HgCdMg2Te4 in #156 by DFT (PBEsol) → Θ_D (elastic) 157.0 K
SnSrLi2TeSe3 in #8 by DFT (PBEsol) (remark: doubtful) → total (electronic + ionic) dielectric constant 13
BaPdAsO6 in P312 by DFT (r2SCAN) → lowest q = 0 optical phonon frequency ν_opt (minus sign if imaginary) 90.69 cm-1
LaFClI in #160, biaxial ε_∥ = +1.5%, (0001) plane by PET-MAD-S 1.6+D3(BJ) (machine-learned potential) → energy relative to the unstrained structure 2.848 meV per atom, average in-plane stress (tensile positive) 1.559 GPa
RhRuHf2 in #123 by RPA@r²SCAN (remark: doubtful: it includes the strain energy of another functional's geometry) → ΔE_f -0.8 eV atom⁻¹
Cu2HgSnTe4 in I-42m by DFT (r2SCAN) → C44 27.73 GPa, Hill-averaged Poisson ratio 0.323, longitudinal wave speed c_L in a polycrystal 3.426 km/s, polycrystalline shear wave velocity 1.750 km/s, Θ_D (elastic) 187.3 K
TaAgO3 in #167 by DFT (r2SCAN) → ΔE_f -2.2 eV atom⁻¹
coloradoite (HgTe), uniaxial [111] strain of -1% by DFT (PBEsol) → theoretical energy gap 0.0 eV [measured: unstrained HgTe (F-43m): band gap 0.0 eV (300 K)]